Compound  Method  Remark  Bond dissociation energy at 0 K [eV]
removal of one iodine atom from an isolated FeI(CO)2 molecule to leave Fe(CO)2  PBE0-D3(BJ)//ωB97X-D3(BJ)  not checked against measurements  3.09